r2SCAN run on Ge in Si(001) at +4% strain under Sb at Δμ = −0.03 eV finished: excess surface free energy per unit area = 0.304 J m⁻², averaged surface stress = 0.242 N/m, separation from the nearest phase boundary = 1 eV, energy change on segregation = -0.0528 eV